First-principles data

| formula | symmetry | theory | remark | ΔH_mix relative to InAs (Fm-3m) and GaAs (Fm-3m) [meV per atom] |
|---|---|---|---|---|
| ordered In0.75Ga0.25As | Pm-3m | rSCAN | doubtful: it includes the strain energy of another functional's geometry | 29.04 |